Computed values

Sr2Cu2SnSe5 (space group C2/m) was studied in PET-OMat-S (machine-learned potential), where its bulk modulus B equals 48 GPa.
NbIr2Co (space group P4/mmm) was studied in LDA, where its average volume per atom equals 13.5 Å3/atom.
BeSe (space group P-3m1) (lattice fixed to that of BeS) was studied in LMBJ, where its electron effective mass equals 0.52 mₑ.
Within r2SCAN+rVV10, ordered Mo0.75W0.25Te2 (space group Imm2) (remark: doubtful: two programs disagree under rev-vdW-DF2) is found to have a hole effective mass (harmonic mean over directions) of 1.359 mₑ.
Within MACE-MPA-0 (machine-learned potential), Pd3InSn2 (space group P6/mmm) is found to have an average volume per atom of 21.2 Å3/atom.
Within GGA-PBEsol, SrRuCoO6 (space group P-31m) is found to have a mean density of states in a window of roughly ±0.4 eV centred on EF of 0.567 states/eV per atom, a spin polarization P close to the Fermi level of -28.20 %, a maximum local spin moment of 1.129 μB and an energy relative to the ordered P312 structure of 65.30 meV atom⁻¹.
Within HLE17, C7H8O2Te (space group P-1) (pressurized to 4 GPa) is found to have an electron effective mass of 1.84 mₑ.
Within GGA-PBEsol, Fe7Ni2 (space group P-3m1) ((0001)-plane biaxial strain: +3.6%, cell clamped out of plane) is found to have a mean density of states in a window of roughly ±0.2 eV centred on EF of 1.091 states/eV per atom, a spin polarization P close to the Fermi level of -69.08 %, a maximum local spin moment of 2.693 μB, a magnetocrystalline anisotropy energy E_MCA (positive favors an easy axis) of -0.026 meV atom⁻¹, a Ku of -0.355 MJ/m³ and an orbital part of the moment on the most strongly magnetic element of 0.052 μB.